Simulation summary

With DD-RSH-CAM, we obtain for interstitial K in α-As2Te3 (space group C2/m) (remark: this charge state isn't settled) a minimum K–As interatomic distance in charge state +1 of 2.93 angstrom.